{"formula": "Ir2Ga9", "sg": "Pc, #7", "case": "Si substituting for Ga (site 4 of 9), substitution level 1/36", "xc": "vdW-DF-cx", "density of states N(E) averaged over approximately E_F ± 0.4 eV [states/eV per atom]": 0.229}